Relaxed structures from a DFT study of interstitial Na at the perfect screw dislocation in ZnTe (F-43m)

They can include metastable forms and reference structures, such as a clean host or a free molecule. Learned potentials proposed many of the starting structures, and made any amorphous part.

The defect in the dipole's cell (NaTe288Zn288, charge -2, net moment 1 μB), relaxed in r2SCAN:
577
Lattice="22.9788 -21.1906 2.1604 22.2197 21.1906 -2.162 0 0 17.2967" pbc="T T T"
Zn 32.451 11.056 -1.044
Te 14.902 10.07 -0.847
Te 29.928 10.236 -0.822
Zn 14.911 7.421 -0.747
Zn 17.397 10.963 -0.677
Te 17.392 13.609 -0.654
Zn 27.393 14.605 -0.675
Te 19.934 6.572 -0.563
Te 27.44 6.674 -0.62
Te 22.414 10.136 -0.598
Zn 24.905 11.051 -0.645
Te 24.898 13.7 -0.577
Zn 19.879 14.517 -0.55
Zn 22.422 7.486 -0.54
Zn 19.958 3.922 -0.379
Te 19.856 17.162 -0.397
Zn 22.333 18.081 -0.368
Te 22.24 20.724 -0.086
Te 22.587 -0.473 0.047
Zn 36.308 0.297 -0.014
Zn 43.942 0.42 -0.046
Zn 25.036 0.468 0.027
Zn 17.651 0.369 0.057
Te 15.213 -0.562 0.181
Zn 22.698 -3.113 0.34
Zn 32.316 0.604 0.301
Te 6.113 3.156 0.336
Te 27.708 -3.968 0.446
Zn 30.199 -3.062 0.537
Zn 38.732 3.869 0.484
Zn 15.233 -3.172 0.578
Zn 8.569 4.093 0.625
Te 36.253 2.956 0.711
Te 8.599 6.72 0.758
Te 32.827 -7.495 0.888
Zn 12.744 -6.659 0.966
Te 12.742 -4.029 0.982
Zn 33.725 7.508 0.969
Te 11.12 10.144 1.035
Zn 11.131 7.497 1.123
Te 33.719 10.161 1.077
Te 10.224 -7.485 1.236
Zn 35.341 -6.661 1.215
Te 35.342 -4.027 1.216
Te 31.198 6.741 1.287
Zn 13.639 10.971 1.277
Te 13.688 2.938 1.409
Zn 31.258 4.103 1.365
Zn 28.668 11.108 1.367
Zn 7.665 -3.072 1.536
Te 16.168 6.524 1.453
Zn 26.174 7.557 1.535
Te 18.657 10.088 1.5
Te 26.172 10.202 1.507
Te 28.668 13.753 1.459
Zn 16.126 14.495 1.496
Zn 37.818 -3.155 1.642
Zn 16.167 3.858 1.639
Te 23.69 6.63 1.632
Zn 18.659 7.435 1.576
Zn 21.148 10.999 1.562
Te 21.14 13.649 1.608
Zn 23.629 14.559 1.604
Te 5.15 -3.936 1.668
Te 28.766 3.143 1.704
Te 21.242 3.058 1.82
Zn 23.72 3.98 1.812
Te 23.599 17.208 1.769
Te 37.737 -0.534 2.043
Te 7.428 -0.41 1.96
Zn 40.195 0.387 2.109
Zn 2.476 0.471 2.076
Zn 28.77 0.488 2.062
Te 18.906 -0.514 2.249
Te 26.3 -0.423 2.211
Zn 13.821 0.314 2.25
Zn 21.355 0.423 2.184
Zn 24.086 -17.208 2.444
Zn 9.708 0.684 2.382
Te 21.612 -18.134 2.455
Te 23.969 -3.986 2.526
Zn 18.968 -3.153 2.544
Zn 4.847 4.041 2.511
Te 24.065 -14.562 2.63
Zn 26.451 -3.058 2.562
Zn 32.663 0.8 2.575
Te 40.068 3.016 2.58
Zn 19.027 -13.754 2.704
Zn 26.55 -13.645 2.694
Zn 21.519 -10.192 2.723
Te 21.515 -7.544 2.697
Zn 24.003 -6.631 2.683
Te 16.496 -4.065 2.729
Te 16.537 -14.654 2.829
Te 19.03 -11.101 2.797
Te 26.55 -11 2.753
Te 29.049 -7.454 2.815
Zn 16.506 -6.7 2.832
Te 31.555 -3.912 2.789
Te 9.872 3.246 2.813
Zn 29.048 -10.096 2.887
Zn 14.012 -10.198 3.02
Zn 31.56 -6.554 2.991
Zn 35.021 3.968 2.986
Te 14.006 -7.556 3.093
Te 35.015 6.625 3.078
Zn 11.502 -3.072 3.177
Zn 34.095 -3.115 3.327
Te 12.396 6.583 3.338
Zn 32.455 11.066 3.281
Te 36.614 -7.581 3.399
Zn 8.964 -6.567 3.444
Te 11.632 -0.483 3.476
Te 32.502 3.312 3.532
Zn 12.438 3.928 3.46
Zn 29.938 7.603 3.469
Te 14.898 10.078 3.473
Te 29.933 10.243 3.501
Te 8.972 -3.914 3.629
Zn 14.909 7.428 3.574
Zn 17.393 10.967 3.645
Te 27.443 6.707 3.688
Te 22.415 10.141 3.726
Zn 24.907 11.05 3.686
Te 17.387 13.614 3.668
Te 24.899 13.7 3.749
Zn 27.394 14.605 3.654
Te 39.099 -4.056 3.793
Zn 27.477 4.069 3.812
Te 19.934 6.577 3.761
Zn 22.422 7.491 3.783
Zn 19.874 14.521 3.773
Zn 3.866 -3.07 3.872
Zn 41.573 -3.143 3.939
Te 17.481 2.998 3.864
Zn 19.955 3.927 3.943
Te 19.849 17.167 3.931
Te 25.004 3.115 3.99
Zn 22.328 18.085 3.957
Te 34.154 -0.667 4.101
Te 41.507 -0.501 4.224
Te 3.727 -0.425 4.201
Te 30.121 -0.391 4.228
Zn 6.17 0.539 4.175
Te 22.23 20.727 4.241
Zn 36.513 0.337 4.314
Zn 43.962 0.427 4.263
Zn 25.069 0.473 4.338
Te 22.617 -0.463 4.375
Zn 17.649 0.373 4.384
Te 15.212 -0.559 4.506
Te 25.358 -18.083 4.58
Zn 20.326 -17.259 4.651
Te 20.24 -4.023 4.718
Zn 22.719 -3.105 4.668
Te 6.111 3.156 4.659
Te 20.311 -14.61 4.841
Zn 22.796 -13.696 4.803
Te 27.748 -3.939 4.759
Zn 38.771 3.889 4.811
Te 27.817 -14.51 4.857
Te 22.793 -11.048 4.879
Zn 25.283 -10.135 4.906
Te 25.28 -7.488 4.859
Zn 20.261 -6.667 4.858
Zn 27.777 -6.584 4.946
Zn 15.234 -3.168 4.902
Zn 30.234 -3.001 4.852
Zn 8.567 4.092 4.947
Zn 15.296 -13.728 5.031
Zn 17.779 -10.212 4.978
Te 17.775 -7.57 4.982
Te 36.304 2.971 5.024
Zn 30.307 -13.609 5.057
Te 30.313 -10.971 5.074
Te 8.598 6.718 5.082
Te 15.282 -11.08 5.15
Te 32.832 -7.489 5.203
Zn 32.83 -10.133 5.311
Zn 12.747 -6.653 5.291
Te 12.742 -4.023 5.307
Zn 33.748 7.525 5.292
Zn 11.13 7.493 5.445
Te 11.12 10.14 5.354
Te 33.726 10.175 5.404
Te 35.388 -4.11 5.546
Te 10.226 -7.476 5.562
Zn 35.369 -6.721 5.553
Te 31.204 6.793 5.62
Zn 13.641 10.952 5.614
Te 13.684 2.938 5.731
Zn 28.671 11.098 5.696
Zn 31.304 4.186 5.763
Te 16.166 6.525 5.774
Te 18.655 10.089 5.821
Te 26.175 10.191 5.837
Te 28.668 13.746 5.786
Zn 16.129 14.482 5.829
Zn 7.665 -3.073 5.861
Zn 28.579 0.703 5.928
Zn 18.656 7.436 5.898
Zn 26.185 7.54 5.871
Zn 21.146 10.999 5.885
Te 21.139 13.649 5.929
Zn 23.628 14.561 5.928
Te 5.149 -3.935 5.992
Zn 37.836 -3.172 5.965
Te 28.753 3.282 6.007
Zn 16.163 3.86 5.961
Te 23.692 6.634 5.954
Na 32.239 0.692 6.111
Te 21.243 3.061 6.138
Zn 23.719 3.988 6.118
Te 23.6 17.209 6.092
Te 7.423 -0.411 6.283
Te 37.884 -0.543 6.379
Zn 40.309 0.396 6.44
Zn 2.469 0.471 6.401
Zn 21.364 0.427 6.505
Te 18.913 -0.509 6.57
Te 26.344 -0.424 6.556
Zn 13.815 0.316 6.574
Zn 9.701 0.684 6.713
Te 21.621 -18.127 6.774
Zn 24.092 -17.202 6.765
Zn 4.846 4.04 6.834
Te 24.004 -3.968 6.855
Zn 18.972 -3.148 6.866
Zn 26.509 -3.084 6.896
Te 40.102 3.023 6.905
Te 24.07 -14.556 6.953
Zn 19.042 -13.74 7.029
Zn 26.554 -13.639 7.017
Zn 21.531 -10.181 7.047
Te 21.53 -7.532 7.021
Zn 24.02 -6.618 7.008
Te 19.042 -11.089 7.122
Te 26.555 -10.993 7.076
Te 29.059 -7.444 7.137
Te 16.499 -4.06 7.052
Te 31.578 -3.899 7.13
Te 9.87 3.246 7.137
Te 16.554 -14.637 7.153
Zn 29.052 -10.089 7.211
Zn 16.511 -6.694 7.156
Zn 14.02 -10.187 7.346
Zn 31.57 -6.545 7.305
Zn 34.979 3.941 7.299
Te 14.01 -7.548 7.418
Te 35.012 6.601 7.398
Zn 11.499 -3.072 7.502
Zn 32.452 11.059 7.61
Zn 34.147 -3.184 7.654
Te 12.394 6.579 7.662
Te 36.619 -7.602 7.75
Zn 8.963 -6.569 7.77
Te 11.627 -0.483 7.801
Te 32.498 3.168 7.821
Zn 12.437 3.925 7.785
Zn 29.935 7.592 7.825
Te 14.902 10.063 7.804
Te 29.93 10.232 7.837
Te 34.317 -0.592 7.885
Zn 14.911 7.416 7.902
Te 8.97 -3.915 7.954
Te 27.445 6.675 8.032
Te 22.412 10.14 8.049
Zn 17.397 10.956 7.972
Zn 24.905 11.049 8.008
Te 17.394 13.602 7.995
Zn 27.391 14.605 7.977
Te 39.094 -4.068 8.133
Te 19.93 6.577 8.083
Zn 22.418 7.491 8.106
Te 24.897 13.699 8.073
Zn 19.88 14.513 8.1
Zn 3.866 -3.069 8.196
Te 17.478 2.999 8.185
Zn 27.454 4.023 8.203
Zn 41.568 -3.149 8.274
Te 24.977 3.119 8.311
Zn 19.952 3.927 8.263
Te 19.857 17.158 8.256
Zn 22.334 18.08 8.283
Te 3.727 -0.425 8.524
Zn 6.17 0.538 8.5
Te 41.516 -0.509 8.591
Zn 36.613 0.328 8.618
Zn 43.97 0.424 8.607
Te 22.245 20.722 8.573
Te 22.63 -0.463 8.689
Zn 17.643 0.373 8.701
Zn 25.082 0.496 8.678
Te 15.207 -0.561 8.827
Te 25.357 -18.083 8.904
Zn 20.351 -17.247 8.977
Te 20.242 -4.023 9.038
Zn 22.721 -3.105 8.988
Te 30.415 -0.433 8.991
Te 6.109 3.154 8.983
Zn 22.805 -13.689 9.128
Te 27.794 -3.927 9.105
Zn 38.791 3.891 9.127
Te 20.322 -14.601 9.167
Te 27.816 -14.511 9.181
Te 22.799 -11.042 9.204
Zn 25.29 -10.13 9.229
Te 25.291 -7.482 9.185
Zn 20.262 -6.668 9.18
Zn 15.231 -3.17 9.226
Zn 17.778 -10.215 9.301
Te 17.775 -7.572 9.305
Zn 27.79 -6.576 9.269
Zn 30.317 -3.045 9.269
Te 36.321 2.958 9.318
Zn 8.566 4.09 9.273
Zn 15.293 -13.737 9.352
Zn 30.306 -13.612 9.38
Te 30.311 -10.974 9.398
Te 8.597 6.716 9.406
Te 15.28 -11.087 9.474
Te 32.825 -7.501 9.527
Zn 32.832 -10.146 9.632
Zn 12.744 -6.656 9.617
Te 12.739 -4.027 9.632
Zn 33.726 7.484 9.605
Te 11.118 10.135 9.679
Te 33.713 10.139 9.728
Zn 11.13 7.488 9.77
Te 10.223 -7.483 9.889
Zn 35.35 -6.718 9.882
Te 35.353 -4.09 9.907
Zn 32.858 -0.369 9.919
Te 31.2 6.685 9.942
Zn 13.639 10.947 9.935
Zn 31.186 4.035 9.953
Zn 28.664 11.103 10.02
Te 13.685 2.937 10.056
Te 16.166 6.521 10.103
Te 28.665 13.748 10.11
Zn 7.663 -3.073 10.186
Zn 18.657 7.431 10.226
Zn 26.175 7.541 10.194
Te 18.656 10.084 10.15
Te 26.17 10.19 10.159
Zn 21.146 10.995 10.212
Zn 16.133 14.469 10.151
Te 5.148 -3.936 10.317
Zn 37.826 -3.201 10.302
Zn 16.165 3.856 10.288
Te 23.685 6.632 10.278
Te 21.14 13.645 10.257
Zn 23.629 14.558 10.254
Te 28.723 3.107 10.35
Te 23.6 17.206 10.419
Te 21.232 3.057 10.459
Zn 23.704 3.986 10.456
Te 7.424 -0.411 10.608
Te 37.819 -0.568 10.743
Zn 2.48 0.47 10.729
Zn 21.352 0.42 10.812
Zn 40.263 0.384 10.788
Zn 28.804 0.46 10.811
Te 18.902 -0.516 10.885
Te 26.334 -0.432 10.851
Zn 13.816 0.313 10.898
Zn 9.704 0.682 11.031
Te 21.624 -18.13 11.105
Zn 24.095 -17.205 11.093
Te 23.986 -3.983 11.175
Zn 18.965 -3.155 11.185
Zn 26.474 -3.074 11.207
Te 40.086 3.011 11.234
Zn 4.847 4.037 11.161
Te 24.067 -14.561 11.279
Zn 26.551 -13.648 11.342
Te 21.523 -7.539 11.345
Zn 24.013 -6.63 11.33
Zn 19.043 -13.743 11.354
Te 19.038 -11.094 11.446
Te 26.547 -11.004 11.402
Zn 21.527 -10.187 11.371
Te 16.493 -4.069 11.374
Te 16.552 -14.641 11.477
Zn 29.042 -10.111 11.537
Te 29.039 -7.47 11.469
Zn 16.503 -6.705 11.479
Te 31.551 -4.01 11.514
Te 9.871 3.245 11.461
Zn 35.057 3.897 11.59
Zn 14.006 -10.207 11.669
Te 14.002 -7.564 11.742
Zn 31.563 -6.651 11.665
Te 34.987 6.561 11.719
Zn 11.498 -3.073 11.827
Zn 32.447 11.048 11.929
Te 12.394 6.579 11.988
Te 36.62 -7.606 12.065
Zn 8.961 -6.571 12.095
Zn 34.06 -3.29 12.052
Te 11.628 -0.485 12.126
Zn 12.438 3.925 12.11
Zn 29.927 7.571 12.118
Te 14.899 10.069 12.131
Te 29.928 10.216 12.147
Te 34.09 -0.627 12.22
Te 32.454 3.27 12.169
Zn 14.909 7.42 12.228
Te 8.97 -3.917 12.278
Te 27.438 6.663 12.344
Zn 17.395 10.957 12.299
Zn 24.905 11.046 12.334
Te 17.391 13.603 12.325
Zn 27.391 14.605 12.302
Te 19.932 6.571 12.41
Zn 22.419 7.486 12.435
Te 22.413 10.136 12.375
Te 24.898 13.696 12.398
Zn 19.878 14.513 12.425
Te 39.104 -4.083 12.453
Zn 3.866 -3.07 12.521
Te 17.479 2.994 12.512
Zn 27.453 4.015 12.496
Zn 41.575 -3.155 12.594
Te 24.97 3.104 12.629
Zn 19.954 3.921 12.593
Te 19.852 17.158 12.584
Zn 22.329 18.081 12.608
Zn 6.173 0.538 12.826
Zn 32.086 0.815 12.831
Te 41.518 -0.517 12.909
Te 3.73 -0.426 12.854
Zn 36.528 0.392 12.924
Zn 43.968 0.422 12.927
Te 22.235 20.722 12.9
Te 22.593 -0.474 13
Zn 17.646 0.367 13.026
Zn 25.045 0.467 12.959
Te 29.91 -0.46 13.111
Te 25.358 -18.085 13.233
Te 15.209 -0.564 13.151
Zn 20.343 -17.259 13.304
Zn 22.702 -3.114 13.306
Te 6.111 3.154 13.31
Te 20.226 -4.035 13.36
Te 27.738 -3.946 13.429
Te 20.312 -14.612 13.493
Te 27.815 -14.515 13.506
Zn 22.797 -13.699 13.454
Te 22.79 -11.052 13.53
Te 25.274 -7.496 13.511
Zn 20.25 -6.679 13.503
Zn 15.229 -3.174 13.548
Zn 38.762 3.866 13.456
Zn 17.765 -10.23 13.625
Zn 25.281 -10.142 13.557
Te 17.763 -7.585 13.629
Zn 27.77 -6.594 13.602
Zn 30.262 -3.106 13.593
Zn 8.568 4.089 13.598
Zn 15.275 -13.761 13.678
Zn 30.305 -13.618 13.707
Te 30.309 -10.982 13.724
Te 36.273 2.956 13.679
Te 8.599 6.715 13.732
Te 15.266 -11.109 13.798
Te 32.832 -7.529 13.874
Zn 12.741 -6.663 13.939
Zn 33.72 7.483 13.942
Zn 32.833 -10.169 13.968
Te 12.738 -4.032 13.954
Te 11.121 10.133 14.013
Te 33.713 10.139 14.048
Zn 11.132 7.487 14.099
Te 10.221 -7.492 14.21
Zn 35.356 -6.722 14.195
Te 35.358 -4.098 14.233
Te 31.18 6.736 14.268
Zn 13.638 10.963 14.262
Zn 28.666 11.094 14.335
Te 13.687 2.935 14.381
Zn 31.152 4.116 14.41
Te 16.167 6.52 14.426
Te 28.667 13.742 14.43
Zn 7.665 -3.074 14.511
Zn 26.181 7.531 14.516
Te 18.657 10.084 14.474
Te 26.173 10.183 14.481
Zn 21.147 10.995 14.536
Zn 16.127 14.489 14.476
Te 5.15 -3.936 14.641
Zn 37.835 -3.17 14.599
Zn 16.167 3.855 14.613
Te 23.689 6.623 14.603
Zn 18.658 7.431 14.551
Te 21.142 13.645 14.58
Zn 23.629 14.559 14.576
Te 28.684 3.149 14.68
Te 23.602 17.207 14.741
Te 21.24 3.053 14.789
Zn 23.72 3.975 14.784
Te 7.428 -0.412 14.933
Te 37.783 -0.564 15.028
Zn 21.355 0.417 15.143
Zn 40.224 0.363 15.085
Zn 2.472 0.469 15.054
Te 18.903 -0.518 15.213
Te 26.227 -0.44 15.174
Zn 13.82 0.313 15.223
Zn 28.651 0.528 15.167
Te 21.618 -18.134 15.433
Zn 24.09 -17.208 15.419
Zn 9.706 0.683 15.363
Te 23.957 -3.994 15.497
Zn 18.962 -3.157 15.511
Zn 26.44 -3.075 15.54
Zn 4.846 4.039 15.485
Te 24.065 -14.563 15.604
Te 40.065 2.998 15.561
Zn 19.026 -13.757 15.678
Zn 26.55 -13.648 15.667
Te 26.548 -11.003 15.727
Zn 21.515 -10.197 15.695
Te 21.509 -7.55 15.669
Zn 23.996 -6.639 15.656
Te 16.49 -4.071 15.699
Te 16.534 -14.661 15.803
Te 19.025 -11.106 15.77
Te 29.045 -7.46 15.792
Zn 16.5 -6.707 15.804
Te 31.577 -3.947 15.805
Te 9.873 3.245 15.787
Zn 29.046 -10.102 15.86
Zn 14.005 -10.21 15.993
Zn 31.561 -6.588 15.974
Zn 34.899 3.909 16.006
Te 14.001 -7.567 16.065
Zn 11.499 -3.075 16.15
Te 34.146 -0.49 16.115
Te 34.981 6.572 16.052
Zn 34.097 -3.052 16.321
Te 12.397 6.579 16.315
Te 36.613 -7.586 16.395
Zn 8.961 -6.573 16.416
Zn 12.44 3.925 16.434
Te 11.631 -0.487 16.45
Te 32.407 3.135 16.456
Zn 29.923 7.597 16.463
Te 8.971 -3.919 16.602
Te 39.086 -4.062 16.775
Zn 3.868 -3.069 16.845
Te 17.483 2.995 16.837
Zn 41.561 -3.15 16.919
Zn 27.47 4.024 16.864
Te 24.984 3.106 16.969
Zn 6.175 0.539 17.149
Te 29.92 -0.471 17.249
Te 41.484 -0.511 17.226
Te 3.732 -0.425 17.174
Te 25.357 -18.085 17.556
Zn 20.32 -17.267 17.628
Te 20.223 -4.035 17.687
Te 20.304 -14.618 17.815
Te 27.817 -14.511 17.83
Zn 22.79 -13.705 17.777
Te 25.263 -7.506 17.832
Zn 20.248 -6.679 17.83
Te 22.784 -11.058 17.852
Zn 25.274 -10.149 17.879
Zn 27.757 -6.606 17.923
Zn 15.267 -13.762 18.005
Zn 30.306 -13.61 18.03
Te 30.313 -10.972 18.047
Zn 17.762 -10.23 17.95
Te 17.762 -7.585 17.954
Te 15.265 -11.108 18.122
Zn 32.832 -10.14 18.289
